Computed values

We ran DFT-r2SCAN on a single H atom inserted into amorphous Ir$_{45}$Ta$_{55}$ (one cell, ground-state site, nearby Ta at 1.95, 1.95 and 1.98 Å) (remark: a learned potential made the glass) and found that its Bader charge of H is -0.58 e, its rough partial volume of H is 1.8 Å³ and its largest displacement of a host atom (one of Ta) is 0.10 Å.
We ran ωB97M-V without VV10//ωB97X-D3(BJ) on gaseous [MgF2]2 (name: magnesium difluoride dimer) and found that its dipole moment is 0.01 D.